First-principles data

When Va_Ca-mediated Ti_Ca diffusion in cubic CaF₂ (calcium fluoride) in Fm-3m, no. 225 (path: the lowest for long-range travel, charge 0) is calculated with PBEsol (remark: a rival form or path lies close; not checked against measurements), the volume of migration, defined as +∂E_m/∂p is 7.9 Å³, the biaxial strain sensitivity of the activation energy for migration, (001) plane, tension positive, signed minimum over orientations is -100 meV/%, the highest slope of migration energy vs. tensile biaxial strain in the (001) plane among hop orientations is 4 meV/%, the lowest (signed) strain coefficient of the migration energy among orientations, under uniaxial tension along [110] is -77 meV/% and the maximum strain derivative of the migration barrier over orientations, uniaxial stress along [110] (tensile strain positive) is 80 meV/%.